Simulation summary

[RPBE against the same mixture relaxed again] Bi2SnO6 [P312], compare: mixture: RPBE energy relative to the mixture of competing phases = 46 meV per atom
[RPBE against the same mixture] K2BaTe2 [P-3m1], compare: mixture: RPBE energy relative to the mixture of competing phases = 52 meV per atom
[RPBE against the same mixture relaxed again] NbAs2 [C2/m], compare: mixture: RPBE energy relative to the mixture of competing phases = -42 meV per atom
[RPBE against the same mixture] Nb2MoSi2 [P4/mbm], compare: mixture: RPBE energy relative to the mixture of competing phases = 38 meV per atom
[RPBE against the same mixture relaxed again] Pd9Pb [Cmmm], compare: mixture: RPBE energy relative to the mixture of competing phases = 16 meV per atom
[RPBE against the same mixture relaxed again] NdTm4OsTe4 [Cm], compare: mixture: RPBE energy relative to the mixture of competing phases = 60 meV per atom
[RPBE against the same mixture relaxed again] Be2B6O11 [P-1], compare: mixture: RPBE energy relative to the mixture of competing phases = 54 meV per atom
[RPBE against the same mixture relaxed again] HfCo2Bi [Fm-3m], compare: mixture: RPBE energy relative to the mixture of competing phases = 279 meV per atom
[RPBE against the same mixture relaxed again] Re4OsC [Pmm2], compare: mixture: RPBE energy relative to the mixture of competing phases = 21 meV per atom